{"formula": "tetragonal manganese zinc germanide MnZnGe", "sg": "I4/mmm", "xc": "HSE12s", "net magnetic moment [μB per atom]": 1.30}
{"formula": "rhombohedral As4GaIn6P3", "sg": "R3m", "xc": "r2SCAN meta-GGA", "volume [Å³ per atom]": 26.5}